LAK with a full core hole on r2SCAN geometries gives an O atom (of a hydroxyl; neighbours Ga at 1.96 Å (which has 5 O), Zn at 2.12 Å (4 O), In at 2.40 Å (5 O); H at 0.996 Å; 1.0 Å from the defect) at interstitial H (charge +1; as a hydroxyl; nearest metals Ga at 2.5 Å, Zn at 2.6 Å, Zn at 2.7 Å, In at 2.7 Å and Zn at 3.1 Å) in InGaZnO4 (amorphous) (spectral broadening 1 eV, measured ZnO peak used as the energy calibration standard) (remark: not checked against measurements; a learned potential made the glass) an O K-edge XANES peak height (absolute cross section, peak 1 of 3) of 1.12 Mb, a σ_abs at O K-edge peak 2 of 3 of 1.15 Mb and a photoabsorption cross-section σ at the 3rd of 3 O K-edge peaks of 0.43 Mb.